1. CoI2 (space group P-3m1), two-dimensional crystal, 2 layers: DFT-LDA (remark: doubtful) work function 4.6 eV
2. Na5MnO4 (space group Pmn2_1): DFT (PBE) a 7.850 Å, b 6.068 Å, c-axis lattice parameter 5.881 Å
3. Ti4CrFe2Ni(11-20) slab (space group R3m), 10.6 Å film: r²SCAN+rVV10 (remark: doubtful) work function 4.6 eV
4. TiCuAl2 (space group P4/mmm), (110) surface, 4.0 Å film: DFT (PBEsol) mean NN distance 2.560 Å, slab thickness between the outermost nuclei 2.353 Å, shortest interatomic distance 2.509 Å
5. NiCu6(100) slab (space group C2/m), 12.4 Å film: MACE-MPA-0 (machine-learned potential) surface energy σ 1.5 J/m²
6. TaWO4(010) slab (space group Cmmm), 10.7 Å film: DFT (PBE) surface energy σ 1.4 J/m²
7. BaNb3O6 (space group R3m), Ta substitutional on Nb (Ta_{Nb}), 1 in 9: r2SCAN meta-GGA (remark: doubtful: it includes the strain energy of another functional's geometry) ΔE_sub -0.1 eV
8. Cs2AgInBr2Cl4 (space group I4/mmm): DFT (PBEsol) bulk elastic modulus 30 GPa